Cs3Tl3SnBi2 (space group Pmn2_1)
functional: DFT-PBE
formation energy: -0.25 eV per atom

VO(OH)2 (space group C2/c)
functional: r²SCAN+U+rVV10
remark: the magnetic order is undecided
net magnetic moment: 0.17 μB per atom

YIrI (space group P-3m1)
functional: r²SCAN+rVV10
formation energy: -1.20 eV per atom

Li3Co2(PO4)(P2O7) (space group P1)
functional: DFT-r2SCAN
formation energy: -2.19 eV per atom

Fe3Al2Si3 (space group P-1)
functional: DFT-PBE
density: 5.17 g/cm³
energy above competing phases: -39 meV/atom
cohesive energy: 4.89 eV/atom

Cs3P7 (space group P4_1)
functional: a learned potential, on a structure that the potential relaxed and DFT didn't
volume by a learned potential, on a structure that it relaxed and DFT didn't: 32.82 Å³ per atom

Cs3MnH5 (space group I4/mcm)
functional: DFT-r2SCAN
volume: 24.2 Å³ per atom

CaBe2As2 (space group P-3m1)
functional: DFT-r2SCAN
density: 3.92 g/cm³
cohesive energy: 3.84 eV/atom

ZrV4As2 (space group P4_2/mnm)
functional: DFT-PBEsol
net magnetic moment: 0.00 μB per atom

CaPtO3 (space group P6_322)
functional: DFT-HSE06
formation energy: -1.57 eV per atom

IrTeBr (space group P2_13)
functional: optB86b-vdW
net magnetic moment: 0.00 μB per atom

LaAuO2F2 (space group C2/c)
functional: DFT-HSE06
theoretical least direct gap: 2.51 eV

K3Li4Fe2S6 (space group C2/m)
functional: DFT-r2SCAN
density: 2.38 g/cm³
energy above competing phases: -8 meV/atom
cohesive energy: 3.68 eV/atom

Cs2Hg2CdTe4 (space group Ibam)
functional: DFT-HSE06
theoretical band gap: 2.09 eV

Tl2Hg3S4 (space group C2)
functional: r²SCAN+rVV10
density: 7.32 g/cm³
energy above competing phases: 80 meV/atom
cohesive energy: 2.37 eV/atom

hexagonal TaB2
functional: DFT-PBE
formation energy: -0.65 eV per atom
experiment: formation enthalpy = -50.2 kcal/mol

HfSnCl6 (space group R-3)
functional: r²SCAN+rVV10
net magnetic moment: 0.00 μB per atom

Ag4Cl5F3 (space group Pm)
functional: DFT-r2SCAN
formation energy: -0.79 eV per atom

dimorphite (As4S3) (space group Pnma)
functional: r²SCAN+D4
net magnetic moment: 0.00 μB per atom

Lu2Fe24C (space group P4/mmm)
functional: DFT-r2SCAN
formation energy: 0.00 eV per atom

Hf5N4S4 (space group P2/m)
functional: DFT-HSE06
volume: 16.2 Å³ per atom

Y2ScIn3 (space group P4/mmm)
functional: DFT-PBE
shear modulus: 24 GPa
Young's modulus: 64 GPa

Rb6(O2)Br4 (space group C2/c)
functional: DD-r²SCANH with spin-orbit coupling
theoretical band gap: 5.21 eV

Rb2Pt3O4 (space group R-3m)
functional: DFT-HSE06
theoretical band gap: 2.80 eV

rucklidgeite (PbBi2Te4) (space group R-3m)
functional: DFT-PBE
theoretical least direct gap: 0.59 eV

CrMoO4 (space group P-421m)
functional: r²SCAN+U
net magnetic moment: 0.67 μB per atom

CaF2·5H2O (space group P1)
functional: DFT-r2SCAN
density: 1.72 g/cm³
energy above competing phases: 40 meV/atom
cohesive energy: 3.84 eV/atom

BaNi2Ge2O8 (space group P-1)
functional: DFT-r2SCAN
theoretical band gap: 0.86 eV

Bi8Te9 (space group R-3m)
functional: r²SCAN+rVV10
density: 7.88 g/cm³
energy above competing phases: 1 meV/atom
cohesive energy: 2.76 eV/atom
states at Fermi level: 0.01 per eV per atom

perovskite YGaO3
functional: mBJ
theoretical band gap in mBJ: 6.10 eV

CdBrCl (space group P6_3mc)
functional: r²SCAN+rVV10
formation energy: -1.23 eV per atom

NbReSi (space group Pnma)
functional: DFT-PBE
volume: 15.4 Å³ per atom